DFT results

According to r2SCAN, intermetallic Mo4Al3 [I4/mmm] has an interband ε2 (0.5 eV) of 25, an interband ε2 (0.75 eV) of 26, an interband ε2 (1 eV) of 29, an interband ε2 (1.25 eV) of 28, an interband ε2 (1.5 eV) of 21 and an interband ε2 (2 eV) of 23.
According to r2SCAN+rVV10, CsLaTe4 [P4/nbm] has a quadrupole coupling size (La) of 10.0 MHz, a highest NQR line (La) of 2.15 MHz, a field gradient Vzz (Te) of 73.8 ×10²¹ V/m² and a field gradient's asymmetry (Te) of 0.13.
At the r2SCAN+U shifted to the HSE06 gap level, calcium magnesium chromium oxide (CaMg14CrO16) [Pmmm] shows a refractive index at long wavelengths of 1.74, an electronic permittivity of 3.02, a refractive index at 589 nm of 1.77, a birefringence at long wavelengths of 0.048, a birefringence at 589 nm of 0.085 and an onset of direct absorption at 1 per μm of 3.00 eV.
According to r2SCAN, Ag2SbPS4 [Cm] has an electron mass (along b) of 0.77 m_e, an electron mass (at 11° from a) of 1.6 m_e and an electron mass (at 11° from the normal to the ab plane) of 3.8 m_e.